Relaxed structures from a DFT study of the gas-phase protolysis Rh(EtCp)(CO)2 + CH3SH → Rh(CH3S)(CO)2 + EtCpH; EtCpH: 1-ethylcyclopentadiene

They can include metastable forms and fragments. Learned potentials proposed many of the starting structures.

The products' complex (10 C, 13 H, 2 O, 1 Rh and 1 S atoms, singlet), relaxed in ωB97X-D3(BJ):
27
pbc="F F F"
Rh 0.766 0.551 -1.452
C -3.128 -0.315 2.598
H -4.11 -0.712 2.894
H -3.299 0.577 1.975
H -2.603 0.005 3.512
C -2.323 -1.366 1.839
H -2.209 -2.277 2.455
H -2.88 -1.689 0.941
C -0.962 -0.911 1.402
C -0.394 0.307 1.547
H -0.832 1.172 2.045
C 0.933 0.313 0.903
H 1.681 1.095 1.042
C 1.154 -0.916 0.314
H 2.122 -1.289 -0.023
C -0.014 -1.814 0.648
H 0.339 -2.629 1.306
C 0.687 1.419 -3.106
O 0.652 1.946 -4.115
C -1.086 0.161 -1.469
O -2.205 -0.072 -1.498
C 3.67 1.81 -2.821
H 3.226 2.807 -2.952
H 4.753 1.935 -2.678
H 3.512 1.218 -3.733
S 3.03 0.974 -1.35
H -0.482 -2.303 -0.223
